MoO2I2* dissociation to MoO2I* + I* on Al/Mo(321) with 5.4 Al atoms/nm², slab cell with a surface area of 1.11 nm² by rev-vdW-DF2 -> Mo-I distance in the transition state (breaking bond) 3.33 Å, magnitude of the transition state's imaginary frequency (rigid slab) 39 cm-1, net Bader charge on the adsorbate in the transition state -3.18 e, zero-point correction to the forward barrier -0.01 eV